Simulation summary

Calculations on Cs2LiSbI6 [No. 123] with PET-OMat-S (machine-learned potential) yield a mean atomic volume of 46.1 Å^3/atom.